InBNSb (#156), +2.4% equibiaxial strain in (0001), other strain components zero; PET-MAD-S 1.6 (machine-learned potential) (remark: without LO-TO splitting); highest Γ-point phonon frequency 877 cm^-1
ordered W0.5Mo0.5Se2, isolated sheet, +1% in-plane biaxial strain; MACE-MPA-0 (machine-learned potential) (remark: without LO-TO splitting); highest Γ-point phonon frequency 314 cm^-1
Sc2LaS4Br (#123); DFT (r2SCAN) (remark: without LO-TO splitting); highest Γ-point phonon frequency 308 cm^-1
MoHfSi4 (#22); MACE-MPA-0 (machine-learned potential) (remark: without LO-TO splitting); highest Γ-point phonon frequency 341 cm^-1
InScO3 (#167); SevenNet-0 (machine-learned potential) (remark: without LO-TO splitting); highest Γ-point phonon frequency 599 cm^-1
TaHfGe2Si2 (#5); SevenNet-0 (machine-learned potential) (remark: without LO-TO splitting); highest Γ-point phonon frequency 280 cm^-1
ordered Sn0.125Si0.375Ge0.5 (#121), under +1.2% shear between [001] and [110]; GFN1-xTB (tight binding) (remark: without LO-TO splitting); highest Γ-point phonon frequency 353 cm^-1
ordered Ga0.5Al0.5Bi (#156), cell parameters taken from GaAlSb2; PBE+D3 (remark: without LO-TO splitting); highest Γ-point phonon frequency 322 cm^-1